Sn₃SeS₂ (space group #144) / r2SCAN / volume 26.4 Å³/atom
Al₂CN₂Br₄ (space group #12) / r²SCAN+D4 / theoretical density 2.85 g/cc / energy relative to the most stable decomposition products 59 meV per atom
MgSnN2 (space group Pna21) / r²SCAN+rVV10 / theoretical density 5.14 g/cc / energy relative to the most stable decomposition products -141 meV per atom / cohesive energy Ec 4.28 eV per atom
BeKAs (space group #194) / r²SCAN+rVV10 / εs 8.8
CuRb₃Si₄ (space group #59) / r²SCAN+rVV10 / Cu EFG Vzz -8.67 10²¹ V/m² / EFG asymmetry parameter η at Cu 0.14 / ν_NQR(⁶³Cu) 23.13 MHz / quadrupolar coupling constant CQ of copper-63 46.10 MHz
KLa2CuS4 (space group Cmcm) / r2SCAN / volume 25.8 Å³/atom
GaB₂F₇ (space group #8) / HSE06 / calculated smallest direct gap 6.82 eV
GaHg₃ (space group #221) / r2SCAN / theoretical density 11.68 g/cc / energy relative to the most stable decomposition products 113 meV per atom / cohesive energy Ec 0.94 eV per atom / DOS(EF) 0.29 per eV per atom
HfPbBa₂O₆ (space group #148) / PBEsol / net magnetic moment μ 0.00 Bohr magnetons per atom
cubic PbCsCl₃, temperature: 300 / self-consistent phonons (a learned potential corrected by r²SCAN, on DFT's structure as the potential relaxed it when warm) / static frequency of the softest supercell mode at 300 K from SCPH with an r2SCAN-corrected MLIP -21 cm⁻¹ / static-limit frequency of the lowest-lying mode that doubles the unit cell, from SCPH at 300 K with a machine-learned potential corrected to the r2SCAN level -21 cm⁻¹ / static frequency of the lowest Γ-point optical phonon at 300 K from SCPH with an r2SCAN-corrected potential 34 cm⁻¹ / static frequency of the lowest zone-center optical phonon, if polar, at 300 K (SCPH, r2SCAN-corrected potential) 34 cm⁻¹ / anharmonicity measure σ^A at 300 K (SCPH, structure relaxed with an r2SCAN-corrected MLIP) 0.57 / SCPH stabilisation temperature with a machine-learned force field corrected to the r2SCAN level 600 K
LiN (space group #71) / r²SCAN+rVV10 / volume 8.9 Å³/atom
CsCl-type OsHf / r2SCAN / theoretical density 17.93 g/cc / cohesive energy Ec 8.01 eV per atom / DOS(EF) 0.13 per eV per atom